## ScZnIn (P6̄2m), spin-orbit: if heavy
r2SCAN results
r2SCAN electron-phonon resistivity at room temperature in the lowest-resistivity direction, including any SOC correction: 42.52 μΩ·cm
maximum-to-minimum directional resistivity ratio from r2SCAN with any spin-orbit coupling correction: 1.34
r2SCAN Ziman electron-phonon resistivity at 77 K, SOC-corrected where applicable: 9.08 μΩ·cm
temperature coefficient of the phonon-limited resistivity at room temperature (r2SCAN, with any spin-orbit correction): 0.350 % per K
Drude momentum relaxation time of electrons at room temperature in r2SCAN, with any spin-orbit coupling correction included: 7.1 fs
plasma frequency (r2SCAN, with any SOC correction): 3.85 eV

## CuFe₂(PO₄)₃ (P1̄)
r²SCAN+U results
largest atomic magnetic moment: 4.00 μ_B
magnetization: 0.00 T
energy by which FM order is favored over the best competing order: -20 meV per magnetic atom